Simulation summary

| Compound | Case | Method | Remark | E − E(AbbA BccB), or H − H(AbbA BccB) [meV per unit cell] | van der Waals gap (distance between facing atomic planes) [angstrom] |
|---|---|---|---|---|---|
| parallel-aligned GaS homobilayer halfway along the AbbA BccB to AbbA CaaC switching pathway | out-of-plane pressure of 8 GPa, stacking labeled bottom to top, anions in uppercase | optB86b-vdW | not checked against measurements | 73.21 | 2.609 |